Simulation summary

According to r2SCAN+U, KAg23YNi7F48 in P-1 has a bulk modulus of 68 GPa.

At the r2SCAN+rVV10 level, the (0 0 1) surface of Sc2NiGe6 in Cmce, orthorhombic (nonmagnetic calculation) shows a work function of 4.88 eV.

According to HSE06, RbMgBi in P4/nmm, tetragonal has a calculated band gap of 0.95 eV.

At the HSE06 level, ordered Mg0.5Cd0.5Te in I-42d, tetragonal shows a calculated least direct gap of 2.45 eV.

At the DD-r2SCANH with spin-orbit coupling level, GeSi8C9 in P63cm, hexagonal shows a calculated band gap of 3.27 eV.

At the r2SCAN+rVV10 level, Ba2Cd2As2S in R-3m, rhombohedral shows a bulk modulus of 51 GPa.

At the r2SCAN, with faces that a learned potential relaxed and DFT didn't level, OsZn2 in P63/mmc, hexagonal (face: (0 0 1)) shows a formation energy of a 5 nm particle, from slabs that a learned potential relaxed and DFT didn't of 0.339 eV per atom.

According to HSE06, Mg3WN4 in I-42m, tetragonal has a calculated least direct gap of 4.43 eV, a calculated band gap with spin-orbit coupling of 4.17 eV, a density of 5.04 g/cm³ and an energy above competing phases of 40 meV/atom.

According to HSE06, Li3Sb(OH)6Cl2 in P63mc, hexagonal has a calculated band gap of 4.86 eV.

According to a learned potential, on a structure that the potential relaxed and DFT didn't, K3Au4Te4 in Pbam, orthorhombic has a volume by a learned potential, on a structure that it relaxed and DFT didn't of 29.69 Å³ per atom, a formation energy by a learned potential, on a structure that it relaxed and DFT didn't of -0.502 eV per atom and an energy above rivals by a learned potential, on a structure that it relaxed and DFT didn't of 52 meV per atom.

According to r2SCAN+rVV10, Al2VS4 in P-3m1, trigonal has a shear modulus of 24 GPa and a Young's modulus of 60 GPa.

At the HSE06 level, LaAl3O6 in C2/c, monoclinic shows a calculated least direct gap of 5.82 eV.

At the r2SCAN+rVV10 level, Ga8Se9 in P3m1, trigonal shows a volume of 24.3 Å³ per atom.

At the r²SCAN level, the (10-14) surface of YAlO3 in R-3c, rhombohedral shows a surface energy of 1.49 J/m².

According to HSE06, InGa3Sb4 in Pmn21 has a calculated band gap of 0.55 eV. In experiments on Ga0.75In0.25Sb (alloy, F-43m), the band gap is 0.5 eV (polycrystal, 300 K, electrical and optical).

At the r²SCAN level, the (02-21) surface of ScTi2Mo2Tc2 in R-3m, rhombohedral shows a work function of 3.58 eV.

At the r2SCAN+U level, V2Si4O13 in C2 shows a bulk modulus of 32 GPa.

At the r²SCAN level, Mn2Fe2BSbAs in P4/m, tetragonal shows a net magnetic moment of 1.50 μB per atom.

According to the study of doping limits (r2SCAN+rVV10, against HSE06's band edges), Cs2Cu2MgI3Br3 in P21/m, monoclinic has a p-type doping limit above the valence-band top of -0.45 eV and a n-type doping limit below the conduction-band bottom of 2.44 eV.

At the r2SCAN+rVV10 level, AlSiO2(AsO4) in P212121, orthorhombic shows an electrons' distance to the next band at their edge of 0.65 eV, a holes' least distance to the next band, among the states near their edge of 0.00 eV, a hole mass in the lightest direction of 9.34 mₑ, a hole mass in the heaviest direction of 49.86 mₑ, a distance from the holes' edge to the other spin's of 0.00 eV and a holes' distance to the next band at their edge of 0.03 eV.

At the r²SCAN level, KPt5 in P6/mmm, hexagonal shows a volume of 18.6 Å³ per atom.

According to r²SCAN, V12O19 in P2 has a formation energy of -2.56 eV per atom.

At the the study of adsorption in HSE06+D4 (starting from r2SCAN's structures) level, the (310) surface of YRhWO6 in Pna21 shows an adsorption energy of H2O by HSE06+D4 of -1.70 eV, an adsorption energy of NH3 by HSE06+D4 of -2.34 eV and an adsorption energy of H2O less that of NH3 by HSE06+D4 of 0.64 eV.

At the r2SCAN+rVV10 level, Cd3BeTe4 in P-43m shows a shear modulus of 18 GPa and a Young's modulus of 47 GPa.

According to r²SCAN, Fe17Pt2 in Fmmm, orthorhombic has a formation energy of 0.01 eV per atom.

At the r2SCAN+rVV10 level, the (0001) surface of NaSnP in R-3m, rhombohedral shows an ionization potential of 2.81 eV.

At the PBE0 level, CsK2B6O10Br in Cm, monoclinic shows a net magnetic moment of 0.00 μB per atom.

At the r2SCAN+rVV10 level, MgIn2SnN4 in Pc shows a volume of 14.6 Å³ per atom.

According to HSEsol, KBa11Mn23BP24 in Cm, monoclinic has a calculated band gap of 0.83 eV.

At the r²SCAN level, the (111) surface of TiMo2B2 in P4/mbm shows a work function of 4.55 eV.

According to HSE06, CsTaW8Se6S12 in P63/mmc has a calculated band gap of 2.11 eV.

At the r2SCAN with the RPA's correction level, a neutral O vacancy (V_O) in Ba2MgMoO6 in Fm-3m, cubic shows an energy of a vacancy of O with the RPA's correction of 4.97 eV.